Crystal  Space group  Case  Functional  Remark  Result
rhombohedral La1 P1 S1 Y1  #160  Cl(S), 1 in 7  HSE06  -  density of states within about 0.4 eV of the Fermi level 0.304 states/eV per atom
cubic Ni4 Pt1 Zr1  #216  -  HISS  -  density of states within about 0.4 eV of the Fermi level 0.510 states/eV per atom
BaMg2AgZn  I4mm  Au substituting for Ag, 1 in 9  optB88-vdW  -  density of states within about 0.4 eV of the Fermi level 0.668 states/eV per atom
L12 VPd3  -  Pb(V), 25% Pb  PBEsol  not the ground state  density of states within about 0.4 eV of the Fermi level 0.883 states/eV per atom; spin polarisation near the Fermi level 61.68 %; net spin moment of the cell 3.326 μB; largest spin moment on one atom 1.175 μB
rhombohedral C5 Si2 Ti2 W1  #160  -  HSE06  -  density of states within about 0.4 eV of the Fermi level 0.226 states/eV per atom
trigonal Nb1 S3 Se1 Sn1  #156  Sb(Sn) (next to 6 S), 1 in 6  rVV10  -  density of states within about 0.4 eV of the Fermi level 0.450 states/eV per atom
trigonal Hf2 Se3 Te3 Ti1  #156  neutral v(Se) (site 3 of 3), 36-atom cell  rVV10  -  density of states within about 0.4 eV of the Fermi level 0.412 states/eV per atom
orthorhombic Co1 Ge4 Mo1  #26  -  PBEsol  -  density of states within about 0.4 eV of the Fermi level 0.422 states/eV per atom
tetragonal Cu2 Nb1 Si4 Zr1  #99  Ti(Zr), 1 in 4  PBEsol  -  density of states within about 0.4 eV of the Fermi level 0.230 states/eV per atom
trigonal Mo1 Se1 Te3 Zr1  #156  -  optB86b-vdW  -  density of states within about 0.4 eV of the Fermi level 0.399 states/eV per atom
tetragonal Mg1 Ru2 Sn2  #127  neutral Mg(Ru), 30-atom cell  r2SCAN  -  density of states within about 0.4 eV of the Fermi level 0.375 states/eV per atom
tetragonal B1 Co2 Ni1  #82  -  HSE06  -  density of states within about 0.4 eV of the Fermi level 0.239 states/eV per atom; spin polarisation near the Fermi level -14.89 %; largest spin moment on one atom 2.078 μB
Mo5Si3  C2/c  Fe substituting for Si (next to 8 Mo and 2 Si), 1 in 12  r2SCAN  -  density of states within about 0.4 eV of the Fermi level 0.639 states/eV per atom
monoclinic In2 Mg5 Zn1  #12  neutral v(In), 32-atom cell  r2SCAN+SOC  -  density of states within about 0.4 eV of the Fermi level 0.380 states/eV per atom
tetragonal Os2 Si2 Y1  #139  neutral Os(Si), 25-atom cell  r2SCAN+SOC  -  density of states within about 0.4 eV of the Fermi level 0.532 states/eV per atom
cubic Cu1 Zn7 Zr8  #227  far pair  r2SCAN+SOC  -  density of states within about 0.4 eV of the Fermi level 0.633 states/eV per atom
monoclinic Al7 Y3 Zn4  #12  Hg(Zn) (9-fold site), 1 in 12  LDA  -  density of states within about 0.4 eV of the Fermi level 0.368 states/eV per atom
trigonal Cu1 Pt2  #156  -  HSE06  -  density of states within about 0.4 eV of the Fermi level 0.511 states/eV per atom
rhombohedral Ag1 Au4 Ga2 La1  #166  neutral Ga(Ag), 32-atom cell  r2SCAN+D3(BJ)  -  density of states within about 0.4 eV of the Fermi level 0.345 states/eV per atom
monoclinic Au1 Ir2 Zn3  #12  In(Zn) (8-fold site), 1 in 12  r2SCAN+SOC  -  density of states within about 0.4 eV of the Fermi level 0.220 states/eV per atom
monoclinic As1 Nb4 P7 Ta4  #8  Mo(Ta) (site 2 of 4), 1 in 8  PBEsol  -  density of states within about 0.4 eV of the Fermi level 0.260 states/eV per atom
La3ScZn4  P4/mmm  -  optB88-vdW  -  density of states within about 0.4 eV of the Fermi level 0.984 states/eV per atom
Fe4Co3Ni9  P-4m2  -  r2SCAN  -  density of states within about 0.4 eV of the Fermi level 0.581 states/eV per atom; spin polarisation near the Fermi level -51.23 %; largest spin moment on one atom 3.204 μB
trigonal Au2 Bi1 Cu4 Sn5  #156  neutral v(Cu) (next to 3 Bi, 2 Cu and 3 Sn), 36-atom cell  SOGGA  -  density of states within about 0.4 eV of the Fermi level 0.367 states/eV per atom